Simulation summary

cubic LiPd6Pt (space group Fm-3m) by r2SCAN meta-GGA (remark: the magnetic order is undecided) => largest atomic moment 0.20 μB, magnetisation 0.13 T, size of the spin polarisation at Fermi level 6 %, lead of parallel spins over the best other order 0.0 meV per magnetic atom
rhombohedral La9Al5Se21 (space group R3) by r²SCAN+U ΔSCF, scaled to measurement => estimated energy of Ce³⁺'s lowest 4f-5d absorption 2.77 eV